Simulation summary

| formula | space group | method | mean Bader charge (Zr) [e] | mean Bader charge (Fe) [e] | mean Bader charge (Ga) [e] | mean Bader charge (Ge) [e] |
|---|---|---|---|---|---|---|
| Zr3FeGa3Ge2 | P-62m | r²SCAN | 1.40 | -0.73 | -0.19 | -1.46 |